First-principles data

r²SCAN run on intermetallic LiNi₂Al in Fm-3m, cubic finished: resistivity ρ at 300 K = 6.4 uOhm cm
r²SCAN run on BaZn₂GeSi in I4mm, tetragonal finished: resistivity ρ at 300 K = 29.7 uOhm cm